Computed values

| compound | case | theory | mean static permittivity (at fixed strain) | static permittivity along the long axis a (at fixed strain) | static permittivity along b (at fixed strain) | static permittivity along the polar axis c (at fixed strain) |
|---|---|---|---|---|---|---|
| Lu,Nb-codoped polar orthorhombic ZrO2 (Pca2₁) with 12.5% Lu and 12.5% Nb on the cation sites | fully relaxed, single Zr24Lu4Nb4O64 SQS | PBEsol | 27.8 | 23.9 | 30.7 | 28.7 |